Calculated properties

Crystal  Space group  Case  Functional  Result
La2Rh2Al  Immm  -  DFT-r2SCAN  La 5d PDOS at E_F (states/eV/La atom) 0.66; La 4f PDOS at E_F (states/eV/La atom) 0.086; Rh 4d PDOS at E_F (states/eV/Rh atom) 0.39; Al 3p PDOS at E_F (states/eV/Al atom) 0.68
TlAuBr2Cl2  C2/c  -  r2SCAN+rVV10  computed minimum vertical gap between the valence and conduction bands 1.68 eV; computed electronic band gap E_g with SOC included 1.57 eV
La5Sn3N  P6_3/mcm  -  DFT-r2SCAN  optical absorption per unit volume of a small spherical particle in water between 400 and 700 nm 16 μm²/μm³; optical absorption per unit volume of a small spherical particle in water between 700 and 1350 nm 5.7 μm²/μm³
Rh2GaSn  P4/mmm  tin-119 Mössbauer spectra  DFT-r2SCAN  Sn Mössbauer isomer shift with respect to CaSnO3 or SnO2 1.58 mm/s; Mössbauer quadrupole splitting of tin 0.91 mm/s; principal EFG component V_zz at the Sn site -11.0 ×10²¹ V/m²; asymmetry parameter of the electric field gradient at Sn 0.00
Sr4SCl6  P4_2/nmc  -  r2SCAN+rVV10  magnitude of e²qQ/h at the S site 2.14 MHz; highest ν_NQR(S) 1.07 MHz
C6H21Cl3N2  P21  -  r2SCAN+rVV10  dE_g/dP 184 meV/GPa; computed V(dE_g/dV) -2.14 eV; computed rate of change of the minimum vertical gap with the natural logarithm of volume -2.20 eV; bulk modulus 11.6 GPa
Nb2Co3Zn  P6_3/mmc  -  DFT-r2SCAN  magnetic moment 1.08 Bohr magnetons per atom
MgTiPd6  P4/mmm  -  DFT-r2SCAN  stiffness coefficient c11 208 GPa; stiffness coefficient c12 145 GPa; stiffness coefficient c13 140 GPa; stiffness coefficient c33 205 GPa; stiffness coefficient c44 91.4 GPa; stiffness coefficient c66 95.5 GPa
La2Cu2Au  C2/m  -  DFT-r2SCAN  DOS(E_F) 0.75 per eV per atom
Rb2BaCdF6  P2_1/c  -  DFT-r2SCAN  energy above the convex hull 55 meV per atom; cohesive energy (E_coh) 4.12 eV per atom; crystallographic density D_x 4.46 g/cc
C8H9NO5S  P-1  -  r2SCAN+SOC  spin splitting of the valence band 0.00 meV; valence-band linear Rashba/Dresselhaus spin-splitting coefficient 0.00 eV Å; CB spin splitting 0.00 meV; spin-splitting coefficient α_CB 0.00 eV Å
AgTe3  Im-3m  -  r2SCAN+rVV10  mean atoms-in-molecules (AIM) charge on Ag 0.22 e; mean atoms-in-molecules (AIM) charge on Te -0.07 e